At the r2SCAN meta-GGA level, interstitially incorporated La in amorphous Ni60Nb40 (relaxed from the largest voids, mean over sites) (remark: not checked against measurements; a learned potential made the glass; other atoms move most in some hops) shows a solution energy at the saddle point of the lowest-barrier hop, relative to bulk La of 3.69 eV.

According to PBEsol on r²SCAN geometries, interstitially incorporated K in amorphous TiN (relaxed from the largest voids, mean over sites) (remark: the same calculation in r2SCAN missed its lab check; a learned potential made the glass; the glass settled further at some sites; an estimate, as the glass settled further at some sites; single hops understate the barrier to diffusion) has a solution energy at the saddle point of the lowest-barrier hop, relative to bulk K of 4.84 eV.

According to RPBE on r²SCAN geometries, an extra Re atom in amorphous W2N (relaxed from the largest voids, mean over sites) (remark: the same calculation in r2SCAN missed its lab check; a learned potential made the glass; an estimate, as the glass settled further at some sites; the glass settled further at some sites; single hops understate the barrier to diffusion) has a solution energy at the saddle point of the lowest-barrier hop, relative to bulk Re of 2.82 eV.

According to r2SCAN meta-GGA, an extra Hf atom in amorphous Ni50Ta50 (relaxed from the largest voids, mean over sites) (remark: not checked against measurements; a learned potential made the glass; other atoms move most in some hops) has a solution energy at the saddle point of the lowest-barrier hop, relative to bulk Hf of 2.19 eV.

At the RPBE on r²SCAN geometries level, interstitially incorporated Bi in amorphous Ru72B28 (relaxed from the largest voids, mean over sites) (remark: not checked against measurements; a learned potential made the glass; some hops end in hardly any well) shows a solution energy at the saddle point of the lowest-barrier hop, relative to bulk Bi of 4.75 eV.

At the RPBE on r²SCAN geometries level, an extra Nb atom in amorphous Ru46W28N26 (relaxed from the largest voids, mean over sites) (remark: the same calculation in r2SCAN missed its lab check; a learned potential made the glass; the glass settled further at some sites; an estimate, as the glass settled further at some sites; single hops understate the barrier to diffusion) shows a solution energy at the saddle point of the lowest-barrier hop, relative to bulk Nb of 0.63 eV.

According to r2SCAN meta-GGA, an extra Ta atom in amorphous MoN (relaxed from the largest voids, mean over sites) (remark: this method missed its lab check; a learned potential made the glass; some hops end in hardly any well; an estimate, as the glass settled further at some sites; other atoms move most in some hops; single hops understate the barrier to diffusion) has a solution energy at the saddle point of the lowest-barrier hop, relative to bulk Ta of 0.58 eV.

At the PBEsol on r²SCAN geometries level, interstitially incorporated In in amorphous Ta36Si14N50 (relaxed from the largest voids, mean over sites) (remark: the same calculation in r2SCAN missed its lab check; a learned potential made the glass; other atoms move most in some hops; the glass settled further at some sites; an estimate, as the glass settled further at some sites; single hops understate the barrier to diffusion) shows a solution energy at the saddle point of the lowest-barrier hop, relative to bulk In of 3.13 eV.